DFT results

Compound & Space group & System & Functional & Remark & Result \\
\hline
tetragonal Sn₂YLa & P4/mmm, No. 123 & constrained to the LaYAl₂ lattice & HISS & - & computed band gap 0.00 eV \\
InCu2Sn4 & R-3m & - & HSE & - & lowest optical phonon at the zone centre (negative if imaginary) 50.45 cm⁻¹ \\
tetragonal Ni₅Ag₂ & I4/mmm, No. 139 & - & EAM (force field) & - & bulk modulus 113 GPa \\
rhombohedral ordered In₀.₂Ga₀.₈P₀.₆As₀.₄ & R3m, No. 160 & - & GGA-PBEsol & doubtful & static permittivity 14.4 \\